A (110) slab of MgTiAgTl in F-43m, #216 (12.0 Å thick film) was studied in PBE, where its E_surf equals 0.79 J/m2.